{"formula": "MgZnO2", "sg": "P-6m2", "case": "under biaxial strain of +3% in the (10-10) plane", "xc": "PBEsol", "volume [Å³/atom]": 11.4}
{"formula": "BaSrCa2O4", "sg": "Cmmm", "xc": "MACE-MPA-0 (machine-learned potential)", "volume [Å³/atom]": 17.2}
{"formula": "SnPt2S6", "sg": "C2/m", "xc": "HSE06+D3(BJ)", "volume [Å³/atom]": 19.4}
{"formula": "Ca3NbO4", "sg": "P2/c", "xc": "HSE06", "volume [Å³/atom]": 12.6}